Computed values

Compound  Space group  System  Functional  Zone efficiency of a planar lens at 532 nm [%]
Nb2Sb4O11  P-1  -  Meep, on r2SCAN with the gap of HSE06  49.5
orthorhombic GaTiTaO₆  Pna2₁  -  Meep, on r2SCAN with the gap of HSE06  41.3
cubic ordered Mg₀.₇₅Hg₀.₂₅Te  P-43m  -  Meep, on r2SCAN with the gap of HSE06  28.2
LiBS3  P21/c  -  Meep, on r2SCAN+rVV10 with the gap of HSE06  41.2
orthorhombic Ba₂GeS₄  Pnma  -  Meep, on r2SCAN with the gap of HSE06  46.7
triclinic LiGeTe₂  P-1  -  Meep, on r2SCAN with the gap of HSE06  11.3
rhombohedral CaTiO₃  R-3  -  Meep, on r2SCAN with the gap of HSE06  30.3
monoclinic BaBi₂O₄  C2/m  gap: own, wavelength: 532, pitch: 239, height: 266  Meep, on r2SCAN with the gap of HSE06  27
tetragonal BaBi₂Ta₂O₉  I4/mmm  -  Meep, on r2SCAN with the gap of HSE06  48
ilmenite-type MgTiO₃  -  -  Meep, on r2SCAN with the gap of HSE06  31.3
monoclinic Zn₂Te₃O₈  C2/c  -  Meep, on r2SCAN with the gap of HSE06  29.7
Ruddlesden-Popper Ba₂SnO₄  I4/mmm  -  Meep, on r2SCAN+rVV10 with the gap of HSE06  25
monoclinic Ca₃TeO₆  P2₁/c  -  Meep, on r2SCAN+rVV10 with the gap of HSE06  18.3
In3GaO6  R-3  -  Meep, on r2SCAN with the gap of HSE06  27.2
triclinic Bi₄Ta₂O₁₁  P-1  -  Meep, on r2SCAN with the gap of HSE06  52.7